First-principles data

Formula, System, Method, Remark, log10 of the forward rate constant in s⁻¹ at 200 °C, log10 of the forward rate constant in s⁻¹ at 300 °C, log10 of the forward rate constant in s⁻¹ at 400 °C, "log10 of the reverse rate constant in s⁻¹ at 300 °C, per site at unit coverages"
reaction tmm* → CH2C(CH)CH2* + H* on Ru(0001), tmm: trimethylenemethane, harmonic transition-state theory on rev-vdW-DF2, this method missed its lab check on barriers, 6.4, 7.6, 8.4, 7.9